Crystal  Case  Theory  Remark  Free energy of reaction (each gas at 1 bar, 25 °C) [eV]  Free energy of reaction (each gas at 1 bar, 400 °C) [eV]  Free energy of reaction (each gas at 1 bar, 900 °C) [eV]
BPSG oxide with atomic ratios B/Si = 3/14 and P/Si = 2/14 (simulation cell Si$_{28}$B$_{6}$P$_{4}$O$_{75}$)  reaction P=O + HCl → P(Cl)-OH of one molecule with one P=O bond, at one 1.45 Å bond picked as typical, with the attacked P bonded to O at 1.45, O at 1.57, O at 1.57 and O at 1.58 Å, and the double bond's O to 1 P  r²SCAN+rVV10  this method missed its lab check on reaction energies; the glass is a bond-switching model  1.37  1.95  2.71